{"compound": "ordered Rb₂Se₀.₅Te₀.₅", "space_group": "R3̄m, #166", "method": "hybrid DFT (HSE06)", "computed band gap [eV]": 2.55}
{"compound": "V₄AuSiC₂", "space_group": "P6̄m2, #187", "method": "hybrid DFT (HSE06)", "computed band gap [eV]": 0.00}
{"compound": "Pd₅Sn", "space_group": "C2/m, #12", "system": "under biaxial strain of +3% in the (010) plane, other dimensions fixed", "method": "HSE12s", "computed band gap [eV]": 0.00}
{"compound": "Ga₂AlN₂As", "space_group": "P3m1, #156", "system": "lattice parameters set to Ga₂AlN₂P values", "method": "vdW-DF-cx", "computed band gap [eV]": 0.00}
{"compound": "AgAu₃Br₃I", "space_group": "Cm, #8", "method": "hybrid DFT (HSE06)", "computed band gap [eV]": 3.66}
{"compound": "Au₃InBi₂", "space_group": "I4/mmm, #139", "method": "DFT (r2SCAN)", "computed band gap [eV]": 0.00}
{"compound": "orthorhombic LaYO3", "space_group": "Pnma", "method": "hybrid DFT (HSE06)", "computed band gap [eV]": 6.30}
{"compound": "C40 tantalum digermanide", "system": "at a pressure of 5 GPa", "method": "DFT (r2SCAN)", "computed band gap [eV]": 0.00, "experiment": "TaGe2 (C40, P6222) at ambient pressure: band gap = 0 eV (a metal, no gap)"}
{"compound": "BeCa₂O₃", "space_group": "Imm2, #44", "method": "hybrid DFT (HSE06)", "computed band gap [eV]": 4.13}
{"compound": "TiPdPb", "space_group": "F-43m", "method": "hybrid DFT (HSE06)", "computed band gap [eV]": 0.61}
{"compound": "Na2Li2CaP2", "space_group": "R-3m", "system": "-2.4% uniaxial strain along [1-100], other dimensions held", "method": "RS-DDH", "computed band gap [eV]": 1.98}
{"compound": "NaFeS₂", "space_group": "C2/m, #12", "method": "PBEsol+DMFT", "remark": "not the ground state", "computed band gap [eV]": 0.00}